Computed values

Task: estimate the PBEsol result for the band of the O-H stretch of weakly hydrogen-bonded OH bonded to Si (one mode per cell) at the reacting site before the step Ta-O-H* + HfCl4 → Ta-O-HfCl3* + HCl (earlier: TaCl5 binds at O-H and loses Cl as HCl, then H2O replaces the grafted group's Cl with OH, releasing HCl (four times)) on alpha-cristobalite SiO2 (101) surface carrying 4.9 × 10¹⁴ single silanols/cm² (1.6 nm² surface cell) (remark: not checked against measurements).
Answer: infrared intensity (per cell, field normal to the surface) 12 km/mol